r²SCAN run on La1 Nb1 S4 [C2/c, No. 15] finished: S-site bond distance averaged over the first neighbor shell = 2.392 Å